{"compound": "hexagonal YPt2Sb", "space_group": "P63/mmc", "method": "r2SCAN", "average DOS within approximately ±0.2 eV of the Fermi level [states/eV per atom]": 0.653}
{"compound": "Hf2Pb2C", "space_group": "R-3m", "method": "rMS-RPBEl", "average DOS within approximately ±0.2 eV of the Fermi level [states/eV per atom]": 0.621}
{"compound": "hexagonal CrS", "space_group": "P63/mmc", "system": "on the lattice of CrSe", "expt.": "unstrained CrS (C2/c): ordered moment 3.4 μB (for Cr, 77 K)", "method": "r2SCAN", "average DOS within approximately ±0.2 eV of the Fermi level [states/eV per atom]": 0.440, "electron spin polarization in an energy window around EF [%]": 100, "maximum atom-resolved spin moment [μ_B]": 3.592}
{"compound": "Sn2Hg2SeTe3", "space_group": "R-3m", "system": "on the lattice of Pb2Hg2SeTe3", "method": "HSE06", "average DOS within approximately ±0.2 eV of the Fermi level [states/eV per atom]": 0.266}
{"compound": "monoclinic ordered W0.25Mo0.75", "space_group": "P2/m", "system": "+0.75% uniaxial strain along [001]", "method": "WC", "average DOS within approximately ±0.2 eV of the Fermi level [states/eV per atom]": 0.597, "mean Fermi velocity ⟨vF⟩ [10⁵ m/s]": 6.990}
{"compound": "tetragonal Sc4AsS3", "space_group": "I4/mmm", "method": "PBEsol", "average DOS within approximately ±0.2 eV of the Fermi level [states/eV per atom]": 0.461}
{"compound": "TaZrCoSi2", "space_group": "C2/m", "method": "MS-PBEl", "average DOS within approximately ±0.2 eV of the Fermi level [states/eV per atom]": 0.443}
{"compound": "rhombohedral W4Mo3", "space_group": "R-3m", "system": "+2.4% biaxial strain in the (0001) plane, other dimensions held", "method": "r2SCAN", "average DOS within approximately ±0.2 eV of the Fermi level [states/eV per atom]": 0.469, "strain energy Es [meV atom⁻¹]": 36.41, "average in-plane stress (tensile positive) [GPa]": 14.53}
{"compound": "trigonal Nb3CoNi2Si3", "space_group": "P3m1", "system": "+1% biaxial strain in the (0001) plane", "method": "v2-sregTM", "remark": "doubtful: the average over energy may be far from the value at the Fermi level itself, and can even change the other way", "average DOS within approximately ±0.2 eV of the Fermi level [states/eV per atom]": 0.514}
{"compound": "orthorhombic Zr2NiAu", "space_group": "Pmc21", "method": "TASK", "average DOS within approximately ±0.2 eV of the Fermi level [states/eV per atom]": 0.836}
{"compound": "fcc Fe", "space_group": "Fm-3m", "system": "-1.5% uniaxial strain along [110]", "expt.": "unstrained Fe (fcc, Fm-3m): ordered moment 0.7 μB (for Fe, metastable fcc phase)", "method": "r2SCAN+SOC", "average DOS within approximately ±0.2 eV of the Fermi level [states/eV per atom]": 0.804, "maximum atom-resolved spin moment [μ_B]": 2.841, "maximum on-site orbital magnetic moment (absolute value) [μ_B]": 0.039}
{"compound": "rhombohedral Zr3In2", "space_group": "R-3m", "system": "at 2 GPa", "method": "WC", "average DOS within approximately ±0.2 eV of the Fermi level [states/eV per atom]": 1.019}